Calculations on PtNiGeSi [P21/m] (+3% uniaxial strain along [100]) with DFT (PBE) yield a N(E) within ~0.2 eV of EF of 0.361 states/eV per atom, an energy difference ΔE with respect to the unstrained lattice of 6.255 meV/atom and a σ (uniaxial, tension positive) of 4.675 GPa. Calculations on Ca2HfRuO6 [No. 12] (using the Sr2HfRuO6 cell parameters) with LAK yield a N(E) within ~0.2 eV of EF of 0.185 states/eV per atom, a near-EF spin polarization of -100 % and a highest spin moment of any atom of 1.517 Bohr magnetons. With revPBE, we obtain for HfWO4 [No. 123] (uniaxial ε_[001] = +1.5%, ε⊥ = 0) a N(E) within ~0.2 eV of EF of 0.768 states/eV per atom. Calculations on BaCdAlSi2 [No. 156] with PW91 yield a N(E) within ~0.2 eV of EF of 0.462 states/eV per atom. With vdW-DF-C09, we obtain for Pd4GeV [No. 187] a N(E) within ~0.2 eV of EF of 0.956 states/eV per atom, a near-EF spin polarization of 39.30 % and a highest spin moment of any atom of 1.612 Bohr magnetons. Calculations on TaNbS5 [No. 38] (P = 3 GPa) with DFT (PBE) yield a N(E) within ~0.2 eV of EF of 0.563 states/eV per atom. Calculations on L12 PdCu3 [No. 221] with DFT-LDA yield a N(E) within ~0.2 eV of EF of 0.364 states/eV per atom. With DFT (PBEsol), we obtain for fluorite-type AuAl2 (uniaxial ε_[001] = +1.6%, ε⊥ = 0) a N(E) within ~0.2 eV of EF of 0.303 states/eV per atom, an average Fermi velocity of 10.99 10⁵ m/s, an energy difference ΔE with respect to the unstrained lattice of 2.099 meV/atom and a σ (uniaxial, tension positive) of 2.231 GPa. With r2SCAN+rVV10, we obtain for MoTiS3Te [No. 156] a N(E) within ~0.2 eV of EF of 0.481 states/eV per atom and a highest spin moment of any atom of 0.488 Bohr magnetons. Calculations on Ni3Ga [No. 225] with WC yield a N(E) within ~0.2 eV of EF of 0.782 states/eV per atom and an average Fermi velocity of 3.068 10⁵ m/s. With DFT (PBE), we obtain for Mn2FeCuSb2 [No. 160] a N(E) within ~0.2 eV of EF of 0.448 states/eV per atom, a near-EF spin polarization of 97.59 % and a highest spin moment of any atom of 3.663 Bohr magnetons. With r2SCAN meta-GGA, we obtain for ZrIr4In [No. 216] a N(E) within ~0.2 eV of EF of 0.706 states/eV per atom. With DFT (PBEsol), we obtain for CrB-type CaSi [Cmcm] a N(E) within ~0.2 eV of EF of 0.464 states/eV per atom, an average Fermi velocity of 3.732 10⁵ m/s, a free-carrier plasma energy averaged over all directions of 3.019 eV and a ρ × λ (directional average) of 24.13 10⁻¹⁶ Ω m². With DFT (PBEsol), we obtain for Ta2CrV2N5 [No. 156] a N(E) within ~0.2 eV of EF of 0.242 states/eV per atom. Calculations on SnSi4C3Ge2 [R3m] (at 2 GPa) with GFN1-xTB (tight binding) yield a N(E) within ~0.2 eV of EF of 0.114 states/eV per atom. Calculations on Cu3Sn [No. 194] (under biaxial strain of -2% in the (0001) plane) with DFT-LDA yield a N(E) within ~0.2 eV of EF of 0.252 states/eV per atom and a direction-averaged in-plane stress σip (positive for tension) of -4.216 GPa. Calculations on Cu3Ni [No. 139] (under uniaxial strain of +2% in the [100] direction) with DFT (PBEsol) (remark: doubtful: the average over energy may be far from the value at the Fermi level itself, and can even change the other way) yield a N(E) within ~0.2 eV of EF of 0.448 states/eV per atom. Calculations on CoCu3 [No. 187] with DFT (PBE) yield a N(E) within ~0.2 eV of EF of 0.665 states/eV per atom, an average Fermi velocity of 4.307 10⁵ m/s, a near-EF spin polarization of -50.48 % and a highest spin moment of any atom of 1.702 Bohr magnetons. Calculations on ZrVN2 [No. 166] with DFT-LDA yield a N(E) within ~0.2 eV of EF of 0.472 states/eV per atom and an average Fermi velocity of 4.590 10⁵ m/s. Calculations on Nb2VN3 [Cm] (+3% uniaxial strain along [001], other dimensions held) with DFT (PBE) (remark: doubtful) yield a N(E) within ~0.2 eV of EF of 0.155 states/eV per atom. With DFT (PBE), we obtain for ZrNbN2 [P4/mmm] (-4.5% biaxial strain in the (001) plane) a N(E) within ~0.2 eV of EF of 0.354 states/eV per atom and an average Fermi velocity of 9.479 10⁵ m/s. With TPSS, we obtain for FeB-type TiSi [No. 62] a N(E) within ~0.2 eV of EF of 0.296 states/eV per atom. Calculations on RuNiPtAl2 [I4mm] with WC yield a N(E) within ~0.2 eV of EF of 1.153 states/eV per atom. Calculations on a nanosheet of NbSSe (in-plane uniaxial ε = +1.5%, ⊥ shortest lattice translation, other dimensions kept constant) with r2SCAN meta-GGA yield a N(E) within ~0.2 eV of EF of 0.943 states/eV per atom, an energy difference ΔE with respect to the unstrained lattice of 2.489 meV/atom and a 2D uniaxial stress σ (positive in tension) of 1.486 N/m.